Calculated properties

compound & symmetry & method & volume [Å³/atom] \\
\hline
CrBaF$_{4}$ & I4/mcm & GGA-PBEsol & 16.6 \\
AlGaAg$_{2}$O$_{4}$ & P$\bar{3}$m1 & HSE & 11.5 \\
In$_{16}$SiAs$_{15}$ & I$\bar{4}$3m & r2SCAN+rVV10 & 28.1 \\
InNa$_{3}$O$_{3}$ & P2$_{1}$/c & r²SCAN & 14.9 \\